DFT results

vdW-DF3-opt1 gives orthorhombic CoZrMg (Cmcm, orthorhombic) (6 GPa) a density of states within about 0.2 eV of the Fermi level of 0.675 states/eV per atom.